Simulation summary

HSE06 predicts that a (10-10)-oriented Ca3 In3 Pt2 surface in No. 189 (19.1-Å-thick slab) (remark: doubtful: it includes the strain energy of another functional's geometry) has a surface energy per unit area of 0.86 J/m^2.
HSE06 predicts that the (101) surface of Zr2BiO2 in I4/mmm (7.1 Å film) (remark: doubtful: it includes the strain energy of another functional's geometry) has a surface energy per unit area of 1.04 J/m^2.
BEEF-vdW gives a (10-11)-oriented Cr6 W7 surface in No. 166 (12.4-Å-thick slab) (remark: doubtful: it includes the strain energy of another functional's geometry) a surface energy per unit area of 3.43 J/m^2.
PBEsol gives a (010)-oriented Ca3 Cu2 O5 surface in No. 71 (3.8-Å-thick slab) a surface energy per unit area of 1.22 J/m^2.